hybrid DFT (HSE06) run on Ba2N2H (C2/c) finished: elastic Debye temperature = 236.8 K
GFN1-xTB (tight binding) run on SnSi5 (Imm2) finished: elastic Debye temperature = 418.9 K
DFT-PBEsol run on MgCd3S3Te (Pmn21) finished: elastic Debye temperature = 208.7 K
DFT-PBEsol run on orthorhombic Ta3Ir4Cu (No. 47) finished: elastic Debye temperature = 318.7 K
rev-vdW-DF2 run on tetragonal VPd2Au (No. 123) finished: elastic Debye temperature = 293.4 K
hybrid DFT (HSE06) run on Sc4BS3 (Cmmm) finished: elastic Debye temperature = 597.5 K
DFT-PBEsol run on Cu2AuIn (P4/mmm) finished: elastic Debye temperature = 234.0 K
DFT-PBEsol run on orthorhombic HfPt5 (No. 65) finished: elastic Debye temperature = 290.7 K